Simulation summary

## CsMgTiI₆ (space group C2)
r2SCAN+U+rVV10 results
VBM offset between the two spin channels: 0.38 eV
spin splitting between the conduction band edges: 0.70 eV

## K₂Ac₂NpS₆ (space group C2/m)
r2SCAN+rVV10 results
VBM offset between the two spin channels: 0.62 eV
spin splitting between the conduction band edges: 0.61 eV